| formula | space group | system | method | remark | net moment [μB/atom] |
|---|---|---|---|---|---|
| MnVO4 | Pmn21 | (100) surface, 8.6 Å film | WC | - | 0.66 |
| rhombohedral La4Mn7CoGe4 | R3m | - | r2SCAN | - | 0.78 |
| Au | - | (111) slab, approximately 12 Å thick, with Ni on the outermost Au sites | PBEsol | - | 0.28 |
| monoclinic Ni2Au | C2/m | (100)-oriented surface, 19.6 Å slab | PBEsol | - | 0.37 |
| VMn2Si | Fm-3m | (110) surface, 7.9 Å film | PBE | doubtful | 0.46 |
| MnFeCo | I4mm | - | r2SCAN | - | 2.36 |
| L10 CoNi | - | (110)-oriented surface, 8.6 Å slab | PBEsol | - | 1.22 |
| cubic Ba2RuSnO6 | Fm-3m | - | PBE | - | 0.22 |